Computed values

A neutral In monovacancy (VIn) in hexagonal Ag-Cu-In compound Ag3Cu2In (#187) (24-atom cell, from the pure elements) was studied in PET-OMAD-S (machine-learned potential), where its E_f equals -0.20 eV. A neutral Cl monovacancy (VCl) in rhombohedral scandium chloride ScCl3 (#148) (under +1.5% of biaxial strain in the (0001) plane, 32-atom cell, Cl-rich) was studied in MACE-MPA-0+D3(BJ) (machine-learned potential), where its E_f equals 3.33 eV. Within r2SCAN meta-GGA, a neutral Co-on-Ir antisite in IrCoNiSi6 (Imm2) (36-atom cell, from the pure elements) (remark: doubtful: it includes the strain energy of another functional's geometry) is found to have an E_f of 0.43 eV. Within SevenNet-0 (machine-learned potential), neutral C in an interstitial position (C_i) in tetragonal lithium manganese arsenide LiMnAs (#129) (24-atom cell, from the pure elements) is found to have an E_f of 0.98 eV. A neutral Te monovacancy (VTe) in trigonal S1 Sn3 Te2 (#164) (24-atom cell, from the pure elements) was studied in DFT (PBE) (remark: doubtful), where its E_f equals 1.71 eV. A neutral F monovacancy (VF) in cubic K2SiF6 (#225) (36-atom cell, from the pure elements) was studied in PBE+D3(BJ) (remark: doubtful: it includes the strain energy of another functional's geometry), where its E_f equals 6.22 eV. Within DFT-LDA, a neutral P monovacancy (VP) in cubic In4 N3 P1 (#215) (32-atom cell, from the pure elements) (remark: doubtful: it includes the strain energy of another functional's geometry) is found to have an E_f of 1.30 eV. Within MS2, a neutral Mg-on-S antisite defect (MgS) in α-MgSO4 (36-atom cell, from the pure elements) (remark: doubtful: it includes the strain energy of another functional's geometry) is found to have an E_f of 6.16 eV. A neutral In monovacancy (VIn) (next to 1 P and 3 Sb) in trigonal ordered InP0.5Sb0.5 (#156) (36-atom cell, from the pure elements) was studied in DFT-LDA, where its E_f equals 1.70 eV. Within MACE-MPA-0+D3(BJ) (machine-learned potential), neutral Cu in an interstitial position (Cu_i) in monoclinic ordered Ga0.2Al0.8P (#8) (30-atom cell, from the pure elements) is found to have an E_f of 1.57 eV. A neutral Ga monovacancy (VGa) in tetragonal Zr-Ga compound Zr2Ga (#140) (24-atom cell, Zr-rich) was studied in PET-OMat-S (machine-learned potential), where its E_f equals 1.04 eV. Within r2SCAN+rVV10, a neutral Ge vacancy (site 2 of 3) in Ge3Si11 (Cm) (56-atom cell, Ge-rich) (remark: doubtful: it includes the strain energy of another functional's geometry) is found to have an E_f of 3.82 eV. A neutral C-on-Si antisite defect (CSi) (site 7 of 7) in triclinic C1 Si7 (#1) (under -0.75% of biaxial strain in the (001) plane (on the ordered crystal's own axes), 32-atom cell, C-rich) was studied in PET-OMat-S (machine-learned potential), where its E_f equals 1.40 eV. A neutral Se-on-Sb antisite (next to 3 Se and 3 Te) in BiSb3Se3Te3 (P1) (30-atom cell, from the pure elements) was studied in PET-OMat-S+D3(BJ) (machine-learned potential), where its E_f equals 1.11 eV. Within r2SCAN meta-GGA, a neutral Si monovacancy (VSi) (site 1 of 2) in orthorhombic ordered Sn0.25Si0.75O2 (#71) (36-atom cell, from the pure elements) is found to have an E_f of 14.48 eV. Within DFT (PBEsol), a neutral Se monovacancy (VSe) in 1T-PtSe2 (#164) (27-atom cell, Pt-rich) (remark: doubtful: it includes the strain energy of another functional's geometry) is found to have an E_f of 1.80 eV.